Calculated properties

## Sb replacing the dangling-bond Ge (backed by two Ge and one O) near HfO2 on Ge(001), 0.3 Å into the Ge from interface 2, the lower (001) face of Ge against HfO2
TASK results
remark: one site in one model; one charge is only metastable; includes a wider rearrangement of the stack; the same calculation in HSE06 missed its lab check
-1/-2 trap level above the germanium valence band edge: 1.06 eV